Formula & Symmetry & Case & Method & Remark & Result \\
\hline
AlNi & #221 & freestanding NW (wire axis ∥ [100], D = 0.56 nm), 6-atom Al$_3$Ni$_3$ repeat unit & PBEsol on rescaled r2SCAN geometries & not checked against measurements & energy per atom relative to the bulk crystal at 0 K 1.276 eV per atom; effective surface energy γ$_{eff}$ at 0 K (excess energy per nominal area) 2.44 J m⁻² \\
amorphous In-Zn oxide (In:Zn = 1:1) & - & In atom (bonded to 5 O; 3.13 Å from the defect) at an O vacancy (charge 0; the missing O was bonded to 2 In and 1 Zn; nearest metals In at 1.7 Å, Zn at 2.0 Å, In at 2.2 Å, In at 3.1 Å and Zn at 3.8 Å) & LAK on r2SCAN geometries & such values missed their lab check, which had only other elements; a learned potential made the glass & ¹¹⁵In NMR quadrupolar coupling parameter C_Q -245 MHz \\
CN* → C* + N* on Al/Sc-terminated Al$_3$Sc(111) & - & - & RPBE//rev-vdW-DF2 & the surface itself rearranges & energy barrier for the surface reaction from the adsorbed initial state 0.88 eV \\
reaction of adsorbed MoO$_2$Cl$_2$ with adsorbed H to give adsorbed MoO$_2$Cl and HCl on the Si-terminated hexagonal MoSi$_2$(10-11) surface & - & - & harmonic transition-state theory on rev-vdW-DF2 & this method missed its lab check on barriers; the saddle is only one stage's, and another may be higher; DFT didn't follow the whole path & log10 of the forward rate constant in s⁻¹ at 200 °C, per site at unit coverages -2.0; log10 of the forward rate constant in s⁻¹ at 300 °C, per site at unit coverages 0.7; log10 of the forward rate constant in s⁻¹ at 400 °C, per site at unit coverages 2.7; log10 of the reverse rate coefficient in s⁻¹ per surface site at 300 °C, for unit coverages of the reacting species 7.8 \\
bare Ru(0001) surface versus a methylated amorphous SiO$_2$ surface used to model SiOCH, with 2.8 Si-CH$_3$ and 1.4 OH per nm² & - & initial uptake of tricarbonyl(trimethylenemethane)ruthenium after the inhibitor 1,3-dimethylimidazol-2-ylidene (100 Pa; a full layer wherever it stays), precursor gas at 10 Pa & transition-state theory on rev-vdW-DF2//r2SCAN+rVV10 (no better than guessing on published processes) & this method missed its lab check on sticking probabilities; first steps on ideal surfaces, not a film's selectivity; one patch of a glass that a learned potential made; the limits are for a further step that takes 1 s or no time; the slab may have a lower form; this approach missed its lab check on selectivity; uptake on Ru(0001) may be too low; uptake on SiOCH may be too low & minimum log10 ratio of the uptake rate on Ru(0001) to that on SiOCH at 250 °C -31.7; minimum log10 ratio of the uptake rate on Ru(0001) to that on SiOCH at 350 °C -26.7; upper end of the range of log10(rate on Ru(0001) / rate on SiOCH) for uptake at 250 °C -29.3; upper end of the range of log10(rate on Ru(0001) / rate on SiOCH) for uptake at 350 °C -22.5 \\
gaseous butanal & - & O atom (bonded to C), isolated molecule & r2SCAN on r2SCAN+rVV10 geometries & - & Bader effective charge of oxygen in the ground state -1.14 e; Bader charge of O with the core hole (hole charge included) -0.62 e \\
ligand-exchange pathway from SiCl$_4$ + SiH(CH$_3$)$_3$ to SiHCl$_3$ + SiCl(CH$_3$)$_3$ in the gas phase & - & - & PBE0-D3(BJ)//ωB97X-D3(BJ) & not checked against measurements & enthalpic barrier at 298 K from infinitely separated reactants along the singlet reaction path 152.4 kJ mol⁻¹ \\
reaction 14/3 RhAl(s) + [RhCl(PF3)2]2(g) → 2/3 AlCl3(s) + 4 AlF3(s) + 28/9 Rh2P(s) + 4/9 RhP2(s) & - & - & RPBE//rev-vdW-DF2 & this method missed its lab check, putting depositions too far uphill & reaction energy (electronic) -14.95 eV; ΔG$_{rxn}$ (200 °C, each gas at 1 bar) -13.13 eV; ΔG$_{rxn}$ (300 °C, each gas at 1 bar) -12.75 eV; ΔG$_{rxn}$ (400 °C, each gas at 1 bar) -12.37 eV \\
Co(CH$_2$CHCH$_2$)(CO)$_2$ adsorbed on the Al/Co termination of CoAl(110) & - & - & rev-vdW-DF2 & - & minimum Co-Co bond length between adsorbate and surface 2.36 Å; smallest bond length between Co of the adsorbate and Al of the surface 2.38 Å; smallest bond length between C of the adsorbate and Co of the surface 1.81 Å; smallest bond length between C of the adsorbate and Al of the surface 2.25 Å; max. Co-C bond length (adsorbate) 2.09 Å; length of the longest C-C bond within the adsorbed species 1.50 Å \\
AlH$_2$I on Al-terminated θ-CuAl$_2$(001) & - & - & rev-vdW-DF2 & this method missed its lab check on binding energies & harmonic Gibbs free energy of adsorption at 10 Pa and 200 °C -0.59 eV; harmonic Gibbs free energy of adsorption at 10 Pa and 300 °C -0.32 eV; harmonic Gibbs free energy of adsorption at 10 Pa and 400 °C -0.05 eV \\
Al-for-W substitution at the (103)[010] symmetric tilt grain boundary in WSi$_2$ with the C11b structure & - & A = 1.00 nm² per solute & DFT-PBEsol & not checked against measurements & segregation energy at the most stable site, relative to a substitutional site in bulk WSi$_2$ (negative = favorable segregation) -1.05 eV \\
dissociative attachment of a free electron to an isolated TeH molecule to form Te⁻ and H & - & - & r2SCAN-D4//ωB97X-D3(BJ) & not checked against measurements & E$_{th}$ (thermochemical, 0 K) 0.82 eV \\
3C-CSi & - & migration of the In interstitial, path: the lowest for long-range travel, charge +3 & DFT (r2SCAN) & not checked against measurements & diffusion barrier at -1.5% volume change under isotropic (hydrostatic) strain 3.647 eV; diffusion barrier at +1.5% volume change under isotropic (hydrostatic) strain 3.538 eV; diffusion barrier with +2% equibiaxial strain applied in the (001) plane (most favourable orientation) 3.292 eV; diffusion barrier for the most favourable orientation under uniaxial [110] loading, strain -1% 3.561 eV; diffusion barrier for the most favourable orientation under uniaxial [110] loading, strain +1% 3.438 eV \\
splitting of a free AgF$_2$ molecule into neutral AgF and F fragments & - & - & ωB97M-V//ωB97X-D3(BJ) & not checked against measurements & bond dissociation energy at 0 K 1.92 eV \\
amorphous In-Ga-Zn-O (In:Ga:Zn = 4:2:3) & - & In atom (bonded to 5 O; 3.78 Å from the defect) at an O vacancy holding one H (charge -1; as H on metal; the missing O was bonded to 1 In, 1 Ga and 2 Zn; nearest metals In at 1.4 Å, In at 2.1 Å, In at 2.1 Å, Zn at 3.0 Å and Ga at 3.4 Å) & LAK on r2SCAN geometries & such values missed their lab check, which had only other elements; a learned potential made the glass; metals trap two of the electrons, and in HSE06 such forms are almost never as stable as charge +1 & ¹¹⁵In NMR quadrupolar coupling parameter C_Q -182 MHz \\
zinc-blende InP & F-43m & interstitial O, in the lowest form on its migration path & DFT-PBEsol & the same calculation in r2SCAN missed its lab check & P$_{min}$ (q = 0), lowest principal value of the elastic dipole tensor P$_{ij}$ (P > 0 for expansion) 2.8 eV; intermediate eigenvalue of the elastic dipole tensor in charge state 0 (positive for lattice expansion) 3.1 eV; highest principal component of the elastic dipole tensor, P$_{max}$ (charge state 0, positive for expansion of the host) 10.9 eV \\
a regular As-As bond near the interface of Al2O3 on As-terminated In0.5Ga0.5As(001) & - & 1.2 Å into the In0.5Ga0.5As from interface 1, the upper As-terminated (001) face of In0.5Ga0.5As against Al2O3, at a site bonded to 1 As + 1 Ga + 1 In & HISS & one site in one model; the same calculation in HSE06 missed its lab check & defect transition level (+1/0) above E$_V$ of In$_{0.5}$Ga$_{0.5}$As 0.07 eV \\
the reaction SiF2I2* → SiFI2* + F* on Si-terminated NbSi2(10-12) & - & - & rev-vdW-DF2 & this method missed its lab check; a lower path, on which other bonds change too, may exist; DFT didn't follow the whole path & energy barrier for the surface reaction from the adsorbed initial state 0.68 eV; saddle-point energy with respect to the gaseous reactant 0.13 eV \\
HfLa$_3$Sb$_5$ & #193 & r2SCAN-relaxed structure & PBEsol + Boltzmann transport with a constant mean free path & the same calculation in r2SCAN missed its lab check; without dispersion, so weakly bound layers or chains may lie too far apart; may not be converged; so anisotropic that a polycrystal's value can lie far from the mean & weak-field ordinary Hall coefficient at 295 K with the magnetic field along the a axis 13.9 ×10⁻¹⁰ m³/C; ordinary weak-field Hall coefficient at 295 K with the field along the c axis (negative for electron-like carriers) -21.5 ×10⁻¹⁰ m³/C; directionally averaged low-field Hall coefficient R$_0$ at T = 295 K 2.12 ×10⁻¹⁰ m³/C \\
an isolated pair of neutral Cs atoms & - & lowest electronic state found, classical scattering by the repulsive part of the potential, by centre-of-mass energy & scalar-relativistic MP2 & not checked against measurements & transport cross-section σ$_{tr}$ at E = 100 eV 7.30 Å²; transport cross-section σ$_{tr}$ at E = 300 eV 4.28 Å² \\
clean Mo(110) surface & - & C atom (in C3H7Si; bonded to 2 H and 2 C) of reacted Si(nPr)Cl3 (split into C3H7Si (on Mo) and 3 × Cl (on Mo)), coverage 0.89 × 10¹⁴ cm⁻² & r2SCAN on r2SCAN+rVV10 geometries & other products may be lower; a charge-transfer final state, so the main line may lie higher & Bader charge of C with the core hole (hole charge included) -1.03 e; gain in QTAIM electron population of the adsorbate due to the core hole (exaggerates the charge transfer) 0.71 \\
surface reaction Al(CH$_3$CH(CH$_2$)CH$_3$)(CH$_3$O)(ads) → Al(CH$_3$O)(ads) + CH$_3$CH(CH$_2$)CH$_3$(ads) on the Al termination of Al$_3$Ta(110) & - & - & optB88-vdW//rev-vdW-DF2 & the same calculation in rev-vdW-DF2 missed its lab check; no saddle, and the path may rise further & activation energy along the proposed path, from the adsorbed reactant 1.10 eV \\
amorphous InGaZnO4 of low density (4.75 g/cm³) & - & O atom (bonded to 3 In and 1 Zn; 2.44 Å from the defect) at an O vacancy (charge 0; the missing O was bonded to 3 In and 1 Ga; nearest metals In at 1.6 Å, In at 2.2 Å, In at 2.5 Å, Ga at 2.6 Å and Zn at 3.4 Å) & DFT (r2SCAN) & not checked against measurements; a learned potential made the glass; with the core hole its sign may differ & O 1s XPS binding energy shift (initial-state approximation) referenced to the mean of all O sites in the defect-free film 0.23 eV; initial-state O 1s core-level binding energy shift relative to the same atom in the defect-free structure 0.23 eV \\
the (31-43) twin boundary in hcp Os & - & - & DFT-PBEsol & the same calculation in r2SCAN missed its lab check & E$_{GB}$ 2.755 J m⁻² \\
NbAl3 & I4/mmm & H migration by the interstitial mechanism, no tunneling, in the fastest direction, within the (001) plane, under 1 bar of H2, as if the solution stayed dilute and no compound formed & PBEsol + harmonic transition-state theory on rescaled r2SCAN geometries and vibrations & not checked against measurements & log10 P (permeability in atoms/m/s, T = 100 °C) 7.2; log10 P (permeability in atoms/m/s, T = 400 °C) 12.6; log10 P (permeability in atoms/m/s, T = 800 °C) 15.1 \\
isolated neutral Ru–Pt atom pair & - & sign convention: + for a positive Pt end, state: lowest found & scalar-relativistic r2SCAN & - & dipole moment function μ(R) at R = 0.9 Å -2.78 D; dipole moment function μ(R) at R = 1 Å -2.91 D; dipole moment function μ(R) at R = 1.1 Å -0.46 D; dipole moment function μ(R) at R = 1.2 Å -0.38 D; dipole moment function μ(R) at R = 1.3 Å -0.68 D; dipole moment function μ(R) at R = 1.4 Å -0.65 D \\
Pnma Rh2Si(010) with 12.4 O atoms per nm², deposited at random and annealed & - & ensemble average over 2 supercells, each 80 Å² in surface area & PBEsol + Boltzmann transport & the same calculation in r2SCAN missed its lab check on pure metals; a wider cell would probably scatter more; some of the deposited atoms didn't stay & 1 - p (0 for a specular surface) 0.696; resistivity size-effect coefficient per surface, Δρ × t, thick-film limit, average over current directions 15.82 μΩ cm nm; Δρ·d per surface, thick-film limit, I ∥ [100] 20.96 μΩ cm nm; Δρ·d per surface, thick-film limit, I ∥ [001] 10.69 μΩ cm nm \\
amorphous HfO$_2$ with 6.7 OH groups/nm² & - & Cl atom (bonded to Ta; accepting an H bond from O; one of 3 alike) of intact adsorbed TaCl5, coverage 0.84 × 10¹⁴ cm⁻² & r2SCAN ΔSCF on r2SCAN+rVV10 geometries & its lab check passed, but had no case like this; one small patch, and a learned potential made the glass; a bond of the surface opens & Cl 2p3/2 XPS peak position on a binding-energy scale zeroed at the adsorbate-free surface's vacuum level and calibrated with one measured line 202.99 eV \\
gaseous NCO & - & name: the neutral radical of the isocyanato ligand & r2SCAN-D4//ωB97X-D3(BJ) & not checked against measurements & vertical IE 11.99 eV; electron affinity (vertical) 3.23 eV; vertical detachment energy of the anion 3.50 eV \\
amorphous In-Ga-Zn oxide (In:Ga:Zn = 2:1:1) & - & O atom (bonded to 1 In, 2 Ga and 1 Zn; 2.76 Å from the defect) at an O vacancy holding one H (charge -1; as H on metal; the missing O was bonded to 2 In and 1 Ga; nearest metals In at 1.9 Å, Ga at 2.1 Å, In at 2.3 Å, Zn at 2.7 Å and Zn at 3.2 Å) & DFT (r2SCAN) & not checked against measurements; a learned potential made the glass; it may ionize in a larger cell; metals trap two of the electrons, and in HSE06 such forms are almost never as stable as charge +1; without the cell's charged background, about 0.2 eV higher per unit of positive charge; with the core hole its sign may differ & O 1s XPS binding energy shift (initial-state approximation) referenced to the mean of all O sites in the defect-free film 0.74 eV; initial-state O 1s core-level binding energy shift relative to the same atom in the defect-free structure 0.05 eV \\
HfO$_4$Zr & #7 & Hf-site Ga, polar orthorhombic phase, Hf and Zr in alternate (001) planes, charge +1, spin 1, about C1 symmetry, nucleus: Ga with 5 O at 1.90 to 2.04 Å, part of the defect, 2.01 Å from the atom with the most spin & DD-PBE0 on HSE06 geometries & a lower, rearranged state exists & ⁶⁹Ga nuclear quadrupole coupling eQV_zz/h -16.1 MHz; spin density integrated over the atom's Voronoi cell -0.010 electrons \\
amorphous In-Zn oxide (In:Zn = 5:1) & - & Zn atom (bonded to 4 O; 3.80 Å from the defect) at interstitial H (charge +1; as a hydroxyl; nearest metals In at 2.4 Å, Zn at 2.5 Å, In at 2.6 Å, Zn at 2.9 Å and In at 3.2 Å) & DFT (r2SCAN) & not checked against measurements; a learned potential made the glass; without the cell's charged background, about 0.2 eV higher per unit of positive charge; with the core hole its sign may differ & Zn 1s XPS binding energy shift (initial-state approximation) referenced to the mean of all Zn sites in the defect-free film 0.20 eV; initial-state Zn 1s core-level binding energy shift relative to the same atom in the defect-free structure 0.02 eV \\